crystal & symmetry & functional & shear modulus of elasticity [GPa] & E [GPa] & experimental value \\
\hline
HgMg₂ & #166 & r2SCAN & 20 & 51 & - \\
Al₄Cu₃NdO₁₂ & #204 & r²SCAN+U & 150 & 369 & - \\
GaIn₈Ag₃ & #139 & r2SCAN & 15 & 42 & - \\
Be₄Pd & #87 & r2SCAN & 100 & 245 & - \\
K2Cu3Se3 & Cmc21 & r²SCAN+rVV10 & 15 & 39 & - \\
Zr₃SiO₈ & #121 & r2SCAN & 40 & 114 & - \\
Sn₂AgSb₃ & #9 & r²SCAN+rVV10 & 18 & 47 & - \\
Bi₄Cu₃ThLaBa & #9 & r²SCAN+rVV10 & 43 & 107 & - \\
ZnBa₂P₂ & #72 & r2SCAN & 23 & 58 & - \\
TcMo₄SiB₂ & #140 & r2SCAN & 135 & 351 & - \\
magnesium orthogermanate (Mg₂GeO₄) & #227 & r2SCAN & 109 & 271 & shear modulus = 110 GPa (spinel, single crystal, 298 K) \\
Cu₂SCl & #31 & r2SCAN & 14 & 38 & - \\